* short-circuited TiN(111)/Pca2_1-Hf0.5Zr0.5O2(001)/TiN(111) heterostructure with each electrode terminated by its Ti plane, 8 cation planes thick, ordered alloy, rock-salt TiN strained to fit the film, abrupt single-domain model, polarization counted from cubic fluorite, polarized from bottom to top, with one added H atom between cation planes 2 and 3 from the bottom, one per 79 Å², neutral cell, planes counted from the interface that the polarization points away from: r2SCAN+rVV10 (remark: not checked against measurements; the defect may be spread over several sites; the film became distorted at an interface) out-of-plane component of the cation–anion relative polar displacement for cation layer 2 0.45 angstrom, out-of-plane component of the cation–anion relative polar displacement for cation layer 3 0.37 angstrom, out-of-plane component of the cation–anion relative polar displacement for cation layer 4 0.29 angstrom, out-of-plane component of the cation–anion relative polar displacement for cation layer 5 0.28 angstrom, out-of-plane component of the cation–anion relative polar displacement for cation layer 6 0.28 angstrom, out-of-plane component of the cation–anion relative polar displacement for cation layer 7 0.19 angstrom
* short-circuited IrO2(100)/Pca2_1-Hf0.5Zr0.5O2(001)/IrO2(100) heterostructure with each electrode terminated by its O plane, 8 cation planes thick, ordered alloy, rutile IrO2 strained to fit the film, abrupt single-domain model, polarization counted from cubic fluorite, with 1/2 O added and 1/2 H added for each outermost cation at its top interface, polarized toward the top interface, planes counted from the interface that the polarization points away from: r2SCAN+rVV10 (remark: not checked against measurements) out-of-plane component of the cation–anion relative polar displacement for cation layer 2 0.26 angstrom, out-of-plane component of the cation–anion relative polar displacement for cation layer 3 0.29 angstrom, out-of-plane component of the cation–anion relative polar displacement for cation layer 4 0.29 angstrom, out-of-plane component of the cation–anion relative polar displacement for cation layer 5 0.30 angstrom, out-of-plane component of the cation–anion relative polar displacement for cation layer 6 0.31 angstrom, out-of-plane component of the cation–anion relative polar displacement for cation layer 7 0.30 angstrom